First-principles data

When the etch step (*Si)3SiH + I(g) → (*Si)3Si• + HI(g) (I• taking H) on Si(111) surface with each topmost Si atom bonded to one H atom (1.15 nm² slab model) is calculated with rev-vdW-DF2//r2SCAN+rVV10 (remark: not checked against measurements; the product is barely a minimum), the E_des of the gaseous product is 0.23 eV. We ran r²SCAN on a Zn atom (neighbours O at 1.97, 1.98, 2.09 and 2.12 Å; nearest metal Zn at 3.03 Å) in amorphous InGaZnO4 with a low mass density of 5.24 g cm⁻³ (pristine, quenched model 6) (remark: not checked against measurements; a learned potential made the glass) and found that its initial-state Zn 1s core-level binding energy shift relative to the Zn average in the defect-free film is 0.19 eV. When the reaction Co(acac)2* → Co(CH3C(O)CHC(CH2)O)(acac)* + H* on Al/Co-terminated CoAl(110) (acac: acetylacetonate) is calculated with harmonic transition-state theory on optB88-vdW//rev-vdW-DF2 (remark: the same calculation in rev-vdW-DF2 missed its lab check on barriers), the log10 of the reaction probability per incident gas molecule at 300 °C is 0.0. We ran HSE06 on a Si dangling bond (backed by three Si, a model of the Pb1 centre) near the interface of SiO2 on Si(001) under 1.5% biaxial compression (Si side of interface 1, d = 1.0 Å) (remark: one site in one model; this method failed its lab check) and found that its effective electron correlation energy, U_eff, of the defect in charge state 0 is 0.92 eV. When one Ir atom on free-standing monolayer h-BN with a single B vacancy, at 6% biaxial tension is calculated with HSE06+rVV10 on r2SCAN+rVV10 geometries (remark: not checked against measurements; leaving the opening costs more), the ΔE‡ for passage through the sheet, relative to the landing site is 0.82 eV. When H loss from Ta(CH3)(NH2)Cl2* to give Ta(CH3)(NH)Cl2* and H* on the N-terminated (10-11) facet of epsilon-TaN is calculated with harmonic transition-state theory on r2SCAN+rVV10//rev-vdW-DF2 (remark: the same calculation in rev-vdW-DF2 missed its lab check on barriers), the 200 °C forward rate constant, log10(k/s⁻¹) is 2.9, the 300 °C forward rate constant, log10(k/s⁻¹) is 4.6, the 400 °C forward rate constant, log10(k/s⁻¹) is 5.8 and the base-10 logarithm of the per-site reverse rate constant in s⁻¹ at 300 °C and unit coverages is -7.9. We ran DD-PBE0 on HSE06 geometries on a Vac_Ga-Vac_P pair in 3C-GaP (charge +1, spin 1/2, about Cs symmetry, nucleus: Ga with 4 P at 2.34 to 2.41 Å, 5.77 Å from the atom with the most spin, mean of 2 alike) and found that its ∫(ρ↑ − ρ↓) dV over the atom's Voronoi cell is 0.016 electrons. When the reaction [Ge(OH)5]⁻ + H2O ⇌ [Ge(OH)6]²⁻ + H⁺ in aqueous solution is calculated with DLPNO-CCSD(T)/CBS//B3LYP-D4 plus ωB97M-V/SMD solvation with no outer waters and a literature proton hydration energy (remark: the same calculation in ωB97M-V/SMD missed its lab check; the method's mean absolute error on like measurements is 4.4 log units), the −log₁₀ K_a (T = 25 °C) is 24.4. We ran HSE06-D3(BJ)//r2SCAN+rVV10 on a neutral Al atom on Si's site in Cl-terminated Si(001)-(2×1) (lateral cell area of 2.36 nm²) (remark: r2SCAN+rVV10 missed its lab check; its electronic state is in doubt) and found that its ΔE_seg (L9 → L1, surface layer), <0 favourable is -0.74 eV, its E(layer 2) − E(layer 9) is 0.00 eV, its segregation energy from layer 9 to layer 3 (between dimer rows), negative if favorable is -0.19 eV, its ΔE_seg (L9 → L3, sub-dimer-row site), <0 favourable is 0.14 eV, its layer-9-to-layer-4 segregation energy, inter-row position, negative values favour segregation is -0.12 eV and its E_seg(9→4), site below a dimer row, negative = favourable is 0.10 eV. When Sb on Ge's site at the coherent twin boundary on (111) in Ge (space group Fd-3m) (charge 0, with its carrier, as in a heavily doped crystal) is calculated with r2SCAN (VASP), the Bader charge on Sb at the site closest to the fault plane is 0.0 e, the distance from Sb on the site closest to the fault plane to its nearest Ge neighbor is 2.637 Å, the Sb off-site displacement (site nearest the fault plane) is 0.00 Å, the antimony Bader net charge away from the fault (bulk-like site) is 0.0 e, the shortest Sb–Ge bond length far from the fault is 2.636 Å and the distance of the Sb atom from its ideal site in the bulk-like region far from the fault is 0.00 Å. When the reaction WCl6(g) + 5 SiH4(g) → WSi2(s) + 3 SiCl2(g) + 10 H2(g) is calculated with optB88-vdW//rev-vdW-DF2 (remark: this method missed its lab check, putting depositions too far uphill), the reaction energy (electronic) is 0.00 eV, the Gibbs reaction energy at 200 °C, all gases at 1 bar each is -4.60 eV, the Gibbs reaction energy at 300 °C, all gases at 1 bar each is -5.47 eV and the Gibbs reaction energy at 400 °C, all gases at 1 bar each is -6.35 eV. We ran PBE0-D3(BJ)//ωB97X-D3(BJ) on the gas-phase ion-pair formation e⁻ + ZnEt(iPr) → ZnEt⁻ + iPr⁺ + e⁻ (remark: not checked against measurements) and found that its thermochemical threshold at 0 K is 9.10 eV. When a Ga atom (bonded to 6 O; to 5 O without the defect; 3.97 Å from the defect) at an O vacancy holding one H (charge -1; as H on metal; the missing O was bonded to 3 In and 1 Ga; nearest metals In at 2.1 Å, Ga at 2.2 Å, In at 2.5 Å, In at 2.7 Å and In at 3.7 Å) in amorphous indium-gallium oxide (3:1 In:Ga) is calculated with r²SCAN (remark: such values missed their lab check; a learned potential made the glass; it may ionize in a larger cell; metals trap two of the electrons, and in HSE06 such forms are almost never as stable as charge +1), the quadrupole interaction constant C_Q of the ⁷¹Ga nucleus is 5.3 MHz and the η_Q is 0.71. When the I-loss channel forming BeI⁻ in DEA to gaseous BeI2 is calculated with B2GP-PLYP-D3(BJ)//ωB97X-D3(BJ) (remark: not checked against measurements), the thermochemical threshold at 0 K is 2.63 eV. We ran r2SCAN + a Boltzmann size-effect model on orthorhombic V2B3 (space group Cmcm) ((101) single crystal, in-plane transport perpendicular to [10-1], fully diffuse surface scattering (p = 0)) (remark: not checked against measurements; its bulk resistivity comes from a calculation that missed its lab check) and found that its resistivity of a 5 nm wide square wire at 295 K is 42.6 μΩ cm, its resistivity of a 10 nm wide square wire at 295 K is 29.4 μΩ cm and its resistivity of a 20 nm wide square wire at 295 K is 22.8 μΩ cm. When iodoethane adsorbed on bare Ru(0001) (1.01 nm² cell) is calculated with r2SCAN+rVV10, the shift in the slab cell's dipole moment caused by adsorption (positive end towards vacuum counted as positive) is 0.62 e Å, the adsorption-induced change in work function, ΔW is -1.12 eV, the ΔE_ZPE of adsorption is -0.02 eV and the ΔS_ads^harm at 250 °C, 1 bar is -158 J/(mol K).